First-principles data

formula  case  theory  remark  ⁶⁷Zn NMR quadrupolar coupling parameter C_Q [MHz]  asymmetry parameter η of the electric field gradient tensor
amorphous-phase InGaZnO₄  Zn atom (neighbours O at 1.98, 1.99, 1.99 and 2.05 Å; nearest metal Zn at 3.00 Å; 2.2 Å from the defect) at an O vacancy (charge +2; the missing O was bonded to 1 In, 1 Ga and 2 Zn; nearest metals Ga at 2.0 Å, Zn at 2.1 Å, Zn at 2.2 Å, In at 2.4 Å and Ga at 3.5 Å)  HSE06 on r²SCAN geometries  such values missed their lab check; a learned potential made the glass  22.6  0.71